Computed values

r2SCAN+U gives NiPtO4 (Cmmm) a log-log slope of magnetic moment versus volume of 0.55 and a bulk modulus B of 175 GPa.